Calculations on gaseous HOCl (name: hypochlorous acid) with binary-encounter-Bethe (BEB) theory on G0W0 levels//ωB97X-D3(BJ) (remark: not checked against measurements) yield an electron energy at the peak of the ionization cross section of 82 eV.
Calculations on B_Ga–V_Ga in zinc blende GaAs in F-43m, No. 216 (charge 0, spin 3/2, about Cs symmetry, nucleus: As with 1 B at 2.13 Å and 2 Ga at 2.49 to 2.50 Å, with the most spin) with r2SCAN on HSE06 geometries (remark: the ground state is unsure) yield a quadrupole coupling eQVzz/h of ⁷⁵As of 56.4 MHz and a net spin on the atom (in its Voronoi cell) of 0.532 electrons.